Crystal & Space group & Case & Theory & Remark & Result \\
\hline
Zr$_{2}$Ta$_{2}$CN & P3m1 & - & DFT-PBEsol & - & lowest optical phonon at the zone centre (negative if imaginary) 57.81 cm⁻¹; resistivity from phonons at 300 K (in the basal plane) 61.06 μΩ cm; resistivity from phonons at 300 K (along c) 104.0 μΩ cm; electron-phonon coupling constant λ 0.594; electrons' mean free path at 300 K 3.097 nm \\
CoMgSb & F-43m & - & DFT-r2SCAN & - & electron-phonon coupling constant λ 0.366; electrons' mean free path at 300 K 6.796 nm \\
Be$_{2}$Ge$_{2}$PBiAs$_{2}$ & C2 & - & DFT (LDA) & doubtful: the gap is so narrow that the bands may be inverted & hole mass (harmonic mean over directions) 0.122 m_e \\
ZnGaNi$_{2}$ & P6$_{3}$/mmc & - & DFT-PBEsol & - & calculated band gap 0.00 eV \\
ZnHgSSe & P3m1 & +2% biaxial strain in the (0001) plane & optPBE-vdW & - & volume 26.2 Å³/atom \\
Co$_{2}$SbAsS$_{2}$ & P2$_{1}$ & - & r²SCAN+rVV10 & - & energy of formation -0.47 eV/atom \\
GaLiS$_{2}$ & I-42d & - & BEEF-vdW & - & hole mass (harmonic mean over directions) 0.658 m_e; elastic constant C11 65.24 GPa; elastic constant C12 28.50 GPa; elastic constant C13 37.36 GPa; elastic constant C33 65.79 GPa \\
Pd3SeS5 & R3 & - & HSE06+D3(BJ) & - & density of states within about 0.2 eV of the Fermi level 0.215 states/eV per atom \\